DFT-HSE06 gives Au4Cu2ZrPbTe8 (#38) a formation energy of -0.19 eV per atom.
DFT-HSE06 predicts that MoCo2Al (#123) has a mean density of states in a window of roughly ±0.2 eV centred on E_F of 0.236 states/eV per atom and a mean Fermi velocity ⟨v_F⟩ of 7.613 10⁵ m/s.
DFT (LDA) predicts that a sheet of TaTe3 (P21/m) (2 layers) has a WF of 4.60 eV.
HSEsol gives the (001) surface of BiF2Cl (Cmcm) (14.3 Å film) an ionisation energy of 8.90 eV.